According to PBEsol, the Ta-Pd-Al compound Ta2PdAl3 (P6_3/mmc) has a bulk modulus of 180 GPa.
At the r2SCAN level, SrAg8Al4 (I4/mmm) shows a bulk modulus of 88 GPa.
At the r2SCAN+rVV10 level, indium sulfide (In3S) (R-3m) shows a bulk modulus of 45 GPa.
According to r2SCAN, the Mn-Co-Ga compound MnCoGa (P3m1) has a bulk modulus of 132 GPa.
According to r2SCAN+U, Co3Al2Si3O12 (Ia-3d) has a bulk modulus of 187 GPa.
At the r2SCAN+U level, calcium copper oxide (Ca4Cu2O7) (P2_1/c) shows a bulk modulus of 115 GPa.
According to r2SCAN+rVV10, K2VS2F (P-3m1) has a bulk modulus of 49 GPa.
According to r2SCAN, indium telluride (In7Te10) (R32) has a bulk modulus of 15 GPa.